How well do first-principles methods describe InF3 (R-3c)?

Cohesive energy. Calculations give 4.04 eV/atom with AFQMC, on the r2SCAN structure, 4.1 eV/atom with diffusion Monte Carlo on cohesion (with LDA's fixed nodes), 3.85 eV/atom with RPA, on the r2SCAN structure, 3.94 eV/atom with GGA-PBE, 4.033 eV/atom with AFQMC on cohesion (with the RPA's size correction), 3.85 eV/atom with the RPA on formation and cohesion (on r2SCAN's orbitals), 4.06 eV/atom with r²SCAN, 4.16 eV/atom with r2SCAN+rVV10 and 4.11 eV/atom with diffusion Monte Carlo, on the r2SCAN structure. In the lab it is 4.31 eV per atom (heats of formation).

Lattice constant a. Calculations give 5.347 Å with revPBE+D3, 5.248 Å with r²SCAN, 5.579 Å with revTPSS, 5.456 Å with BEEF-vdW, 5.406 Å with GGA-PBEsol, 5.336 Å with PBE+D3, 5.687 Å with B3LYP, 5.202 Å with r2SCAN+D3, 5.215 Å with rVV10, 5.622 Å with HSE, 5.631 Å with PBE0, 5.126 Å with r2SCAN+rVV10, 5.084 Å with DFT-LDA and 5.544 Å with GGA-PBE. Measurements give 5.419 Å (VF3 type).

Band gap. Calculations give 7.43 eV with GW (G₀W₀@PBE), 5.10 eV with r2SCAN+D4, 9.85 eV with DD-r2SCANH with spin-orbit coupling, on the r2SCAN structure, 7.45 eV with GW (G₀W₀@PBEsol), 6.34 eV with B3LYP, 3.85 eV with revPBE, 3.76 eV with BLYP, 5.13 eV with r²SCAN, 4.01 eV with GGA-PBE, 7.08 eV with PBE0, 7.93 eV with GLLB-SC, on the r2SCAN structure, 6.45 eV with HSE, 4.17 eV with GGA-PBEsol and 7.85 eV with mBJ. In the lab it is 8.2 eV.